Task: estimate the BEEF-vdW result for ZnTi2N MAX phase.
Answer: density of states within about 0.4 eV of the Fermi level 0.566 states/eV per atom